Formula  Symmetry  System  Theory  Remark  Result
tetragonal Nb5Pd4Au  P4/mmm  -  DFT-PBEsol  -  lowest ω_opt(Γ) (< 0 if imaginary) 50.86 1/cm
(110)-oriented tetragonal Nb5In surface  P4/mmm  4.8 Å thick layer  HSEsol+SOC  doubtful: it includes the strain energy of another functional's geometry  specific surface energy 2.20 J/m²
tetragonal Rb2CaCl2I2  I4/mmm  neutral chlorine monovacancy, 35-atom supercell, referenced to the pure elements  DFT-r2SCAN  -  formation enthalpy 4.84 eV
monoclinic TiCl3  C2/c  2D sheet, 2 layers thick  rVV10  -  E_vac − EF 5.38 eV
CaPdSi  P21/c  Co substituting for Pd, 1 in 8  DFT-r2SCAN  -  electronic DOS in a window of about ±0.4 eV centered on the Fermi energy 0.357 states/eV per atom
Si7C2Ge5  C2  -  DFT-HSE06  -  a 11.54 angstrom; lattice parameter b 5.214 angstrom; c-axis lattice parameter 8.165 angstrom
tetragonal Co2Al3  I4/mmm  zinc-for-cobalt substitution, substituted fraction x = 1/10  DFT-PBEsol  -  ΔE_sub 1.54 eV
rhombohedral Sc2Zr3Zn2  R3m  gold-for-zinc substitution (next to 4 Sc, 3 Zn and 4 Zr), substituted fraction x = 1/8  BEEF-vdW  doubtful: the average over energy may be far from the value at the Fermi level itself, and can even change the other way  electronic DOS in a window of about ±0.4 eV centered on the Fermi energy 0.796 states/eV per atom
(0001)-oriented hexagonal Ni3Fe surface  P63/mmc  8.0 Å thick layer  DFT-HSE06  -  maximum spin magnetic moment on a single atom 3.476 μB
Ti3C2O  C2/m  (010) surface, 13.6 Å film  DFT (LDA)  -  E_vac − EF 3.38 eV
(001)-oriented orthorhombic Fe3N2 surface  Pnma  22.0 Å thick layer  HISS  doubtful: this k-mesh is coarse for a metal  E_vac − EF 4.31 eV
BaScIrO6  P312  -  DFT-r2SCAN  -  E_f -2.08 eV per atom
LaYBC2  I4mm  (100) surface, 11.2 Å film  DFT-r2SCAN  doubtful: the cells may differ in a second way, such as a distortion that only some of them made, so their differences needn't come from the stated change  E_vac − EF 3.61 eV
(001)-oriented tetragonal Hf3Cr2N5 surface  I4/mmm  10.9 Å thick layer  r²SCAN+rVV10  -  magnetic moment 0.61 μB/atom
orthorhombic Fe9PtPdNi  Amm2  neutral nitrogen interstitial, 24 atoms per supercell  DFT-PBEsol  -  electronic DOS in a window of about ±0.4 eV centered on the Fermi energy 1.202 states/eV per atom; spin polarization near EF -19.12 %; net μ_spin per cell 45.27 μB; maximum spin magnetic moment on a single atom 2.608 μB
(100)-oriented tetragonal NbIr2Cu surface  I4/mmm  7.9 Å thick layer  DFT-HSE06  doubtful: it includes the strain energy of another functional's geometry  specific surface energy 2.94 J/m²
trigonal NaBa3Ta2O9  P-3m1  neutral tantalum monovacancy, 45 atoms per supercell  optB86b-vdW  -  electronic DOS in a window of about ±0.4 eV centered on the Fermi energy 0.699 states/eV per atom
orthorhombic NbAsSe  Immm  -  DFT-HSE06  -  computed energy band gap 0.00 eV
monoclinic ZrHf2SeS5  Cm  -  SevenNet-0+D3(BJ) (machine-learned potential)  -  volume per atom 22.0 Å³/atom
monoclinic Mg5CuO6  C2/m  silver-for-copper substitution, substituted fraction x = 1/4  DFT-HSE06  -  computed E_LUMO − E_HOMO 2.156 eV; maximum spin magnetic moment on a single atom 0.756 μB
(010)-oriented orthorhombic BaMg2S3 surface  Immm  12.9 Å thick layer  DFT-r2SCAN  -  specific surface energy 0.48 J/m²
orthorhombic Zr6NbBi  Amm2  -  vdW-DF3-opt2  -  electronic DOS in a window of about ±0.4 eV centered on the Fermi energy 1.242 states/eV per atom
L12 Pt3In  Pm-3m  bismuth-for-platinum substitution, 8.33% Bi-doped  DFT-r2SCAN  -  a 4.075 angstrom; average of the 12 shortest interatomic distances from the doping site 2.938 angstrom; relative change in volume per atom 4.559 %
tetragonal PdCu2In  P4/mmm  platinum-for-copper substitution, substituted fraction x = 1/16  DFT-r2SCAN  -  ΔE_sub -0.82 eV